Q: What does r²SCAN give for NiAl in Pm-3m (under a constant hydrostatic tension of 2 GPa, in tension along [100], other stresses relaxed, stress and strain counted from the hydrostatic state)?
A: The spacing of the Ni-Ni neighbours stretched most by the load at 0% strain in tension is 2.871 Å, the spacing of the Ni-Ni neighbours stretched most by the load at 1% strain in tension is 2.900 Å, the spacing of the Ni-Ni neighbours stretched most by the load at 2.5% strain in tension is 2.943 Å, the spacing of the Ni-Ni neighbours stretched most by the load at 5% strain in tension is 3.015 Å, the spacing of the Ni-Ni neighbours stretched most by the load at 7.5% strain in tension is 3.087 Å and the spacing of the Ni-Ni neighbours stretched most by the load at 10% strain in tension is 3.158 Å.

Q: What does r²SCAN+rVV10 give for the reaction H(g) → H(surface) on 3.7 H/nm² adsorbed on the initially bare 4H-SiC (11-20) surface (1.07 nm² cell) (remark: this method missed its lab check on metals)?
A: The average reaction energy from zero to this coverage is -3.62 eV.

Task: estimate the r²SCAN result for interstitial C near the interface of nitrided SiO2 on the polar faces of 4H-SiC (2.2 Å into the amorphous SiO2 from interface 2, the C face, (000-1), of 4H-SiC against nitrided SiO2, bonded to 1 O + 1 Si at charge +2, bonded to 1 O + 2 Si at charge -2, Fermi level at the VBM of 4H-SiC, against graphite) (remark: one site in one model; includes a wider rearrangement of the stack; not converged with the cell's size; not checked against measurements).
Answer: defect formation energy in charge state +2 3.09 eV

Q: What does r²SCAN give for interstitial Rh in amorphous Al2SiO5 (charge -1, Fermi level at mid-gap, mean over cells' lowest sites) (remark: not checked against measurements; a learned potential made the glass)?
A: The dissolution energy relative to bulk Rh is 3.51 eV and the solution energy with a gas-phase Rh atom as reference is -1.90 eV.

Task: estimate the HSE06 + one-dimensional multiphonon theory result for the H–Ca complex (H_i–Ca_Al) in w-AlN (net spin 1 μB at charge -1 and 0 μB at charge -2) (remark: one charge is never the lowest (negative U); the pair isn't bound at some charges; from an extrapolated curve; other routes probably dominate; depends on where the coupling is taken; such values missed their lab check badly, and real capture can be far faster).
Answer: hole capture cross-section σ_p at 300 K via direct multiphonon emission, defect charge q = -2 before capture 2.4e-20 cm², hole capture cross-section σ_p at 150 K via direct multiphonon emission, defect charge q = -2 before capture 2.6e-20 cm², hole capture cross-section σ_p at 450 K via direct multiphonon emission, defect charge q = -2 before capture 4.7e-20 cm², direct multiphonon rate coefficient for hole capture at T = 300 K into the defect with initial charge q = -2 2.2e-13 cm³/s and apparent activation energy E_σ for hole capture at charge -2, from the cross-section near 300 K 0.02 eV

Q: What does PBEsol on HSE06 geometries give for C on O's site next to Sr on Hf's site in HfZrO4 in Pc (polar orthorhombic phase, Hf and Zr in alternate (001) planes, charge +1, spin 1/2, on the O site with 2 Hf and 2 Zr at a mean 2.19 Å, about C1 symmetry, nucleus: O with 1 Hf at 2.06 Å, 2 Zr at 2.11 to 2.26 Å and 1 Sr at 2.45 Å, 2.78 Å from the atom with the most spin) (remark: this charge is never the stable one)?
A: The ¹⁷O isotropic hyperfine coupling constant is -13.7 MHz, the ¹⁷O dipolar hyperfine coupling T (A∥ = a_iso + 2T) is -5.55 MHz and the spin density integrated over the atom's Voronoi cell is 0.040 electrons.

Q: What does r²SCAN+rVV10 give for rock-salt MgO with 2 Be for Mg in 16 formula units (one quasi-random cell, (111) film at -1% biaxial strain, space group P1, pseudocubic axes a ≤ b ≤ c) (remark: this method missed its lab check; r2SCAN+rVV10 missed a lab check of how strain shifts anatase's soft mode)?
A: The soft-mode frequency (E ∥ b) is 473 cm⁻¹ and the relative contribution of the soft mode to the lattice dielectric constant along b is 0.16.

Q: What does r²SCAN with semicore states give for an O atom (bonded to 2 In and 1 Zn at 2.03 to 2.13 Å) in amorphous In-Zn oxide (In:Zn = 2:1) (defect-free, quenched sample 8) (remark: such values missed their lab check; a learned potential made the glass)?
A: The ¹⁷O quadrupolar coupling constant C_Q is -4.47 MHz.

Q: What does DD-PBE0 on HSE06 geometries give for the vacancy–Ca complex (V_N–Ca_Ga) in wurtzite GaN (charge +1, spin 1/2, about Cs symmetry)?
A: The total calcium spin population is 0.13 electrons, the total gallium spin population is 0.54 electrons and the total nitrogen spin population is 0.33 electrons.

Task: estimate the ωB97X-D3(BJ) result for the gas-phase silylation Ir(cod)Cp + SiH4 → Ir(SiH3)(cod) + CpH (cod: 1,5-cyclooctadiene).
Answer: relative entropy ΔS of the singlet TS in step 1 of 2 at 298 K and 1 bar (separated reactants as zero) -151.5 J/(mol K) and ΔZPVE (TS minus isolated reactants, singlet PES, step 1 of 2) 4.9 kJ mol⁻¹

Q: What does r²SCAN give for the Hf–Ge complex (Hf_Al–Ge_Al) in sapphire (Al2O3) (charge -2)?
A: The ⟨q_Bader⟩ over 3 O atoms at 6.1 Å from the defect centre is -1.66 e.

Q: What does HSE give for Pd incorporated on the In sublattice in ordered In0.5Al0.5P in P-4m2, #115?
A: The zero-phonon line energy E_ZPL for capture of an electron by the defect with charge 0 is 1.39 eV, the lattice relaxation energy for electron capture by the 0 charge state is 0.19 eV, the average vibrational quantum for electron capture by a centre of charge 0 is 36 meV, the Huang–Rhys factor S (lower bound, electron capture, q = 0) is 5.3, the classical barrier for electron capture by multiphonon emission at a center of charge 0 is 1.92 eV and the peak emission energy E_em for electron capture at charge 0 (if radiative) is 1.20 eV.

Q: What does r²SCAN+rVV10 give for the band of the umbrella of CH3 bonded to Al (2 modes per cell) at the reacting site after the step Hf-O-H* + AlMe3 → Hf-O-AlMe2* + CH4 (earlier: HfCl4 binds at O-H and loses Cl as HCl, then H2O replaces the grafted group's Cl with OH, releasing HCl (three times)) on α-cristobalite SiO2(101) with a single-silanol density of 4.9 nm⁻² (1.6 nm² cell) (remark: not checked against measurements; the product may have lower forms)?
A: The integrated IR absorption intensity per cell, polarised along the surface normal is 32 km/mol.

Q: What does GGA-PBEsol give for Cl on the Si site at the Pnma NiSi(010)/Ta-terminated WC-type TaN(0001) coincidence interface (one solute atom per 1.42 nm², matched at 5:19 surface cells, rotated by 7.4°, TaN strained by 3.5% and -3%) (remark: the same calculation in r2SCAN missed its lab check; an idealized interface, with no sites tried inside the TaN; the conductor would break within itself first)?
A: The ΔW_sep per solute atom (Rice-Wang), solute on the NiSi fracture surface, negative for embrittlement is -2.57 eV.

Task: estimate the r²SCAN+rVV10//rev-vdW-DF2 result for the reaction Rh(EtCp)(chd)* → Rh(cyclo[C(CHCH3)CHCHCHCH])(chd)* + H* on Rh(211) precovered with 7.9 O per nm² (1.78 nm² cell, chd: 1,3-cyclohexadiene) (remark: the same calculation in rev-vdW-DF2 missed its lab check on clean surfaces' barriers; the layer rearranges into a higher form than its reference, and a lower one may exist; the slab's lower magnetic state isn't used).
Answer: apparent activation barrier, referenced to the gas-phase reactant -1.10 eV

Task: estimate the harmonic transition-state theory on optB88-vdW//rev-vdW-DF2 result for the elementary step Si3H8(ads) + I(ads) → SiH3SiH2SiH2(ads) + HI(ads) on ScSi(010) (Sc/Si termination, axes c < a < b) (remark: the same calculation in rev-vdW-DF2 missed its lab check on barriers; an adsorbate has partly split; the path's real top is probably higher; only an estimate, as no saddle converged).
Answer: log10 of the site-normalized backward rate constant in s⁻¹ at unit coverages, 300 °C 9.2